First-principles data

FeCoNi₂ (#25) by PBEsol -> unit-cell edge length a 3.475 Å, b lattice parameter 3.507 Å, unit-cell parameter c 10.40 Å, ρ_calc 9.119 g cm⁻³, mean nearest-neighbour (NN) spacing 2.445 Å, minimum first-shell coordination distance d_min of Ni 2.448 Å
YSi₃ (#221), at 10 gigapascals by PET-OMAD-S (machine-learned potential) (remark: without LO-TO splitting) -> ω_max(Γ) 342 1/cm
wurtzite InAs (P63mc) by PBE -> bulk modulus B0 48 GPa [experiment: InAs (F-43m): bulk modulus = 58 GPa (300 K)]
Cu₃NbSe₂S₂ (#35), (001) in-plane biaxial strain of +1%, no out-of-plane cell relaxation by r2SCAN -> hole effective mass (harmonic mean over directions) 0.708 m_e, E(ε) − E(0) 1.219 meV atom⁻¹, average of the two in-plane principal stresses (tension taken as positive) 1.069 GPa
LiInIr4O8 (F-43m) by PBEsol -> density of states N(E) averaged over approximately EF ± 0.4 eV 0.324 states/eV per atom
ordered MgGe₀.₅Si₀.₅O₃ (#146) by rigid-ion Morse (force field) (remark: without LO-TO splitting) -> ω_max(Γ) 892 1/cm
InGa₃Al₂P₂As₄ (#1), uniaxial strain ∥ [100]: -1% by PET-OMat-S (machine-learned potential) -> volume per atom 23.4 A^3/atom
cubic SrTiO3 (Pm-3m) by PBEsol (remark: doubtful) -> lowest q = 0 optical phonon frequency ν_opt (minus sign if imaginary) -79.05 1/cm
Na₆SnWO₈ (#3), under biaxial strain of +2.4% in the (001) plane by PET-MAD-S 1.6 (machine-learned potential) -> volume per atom 12.6 A^3/atom
GaAlBP₃ (#20) by MACE-MPA-0 (machine-learned potential) -> bulk modulus B0 88 GPa
ordered Ga₀.₅Al₀.₅Sb (#160) by PET-OMat-S (machine-learned potential) -> volume per atom 30.1 A^3/atom
ordered In₀.₂₅Ga₀.₂₅Al₀.₅P₀.₇₅As₀.₂₅ (#38), Amm2 ordering, 50% unlike pairs by PBE -> calculated bandgap energy 1.04 eV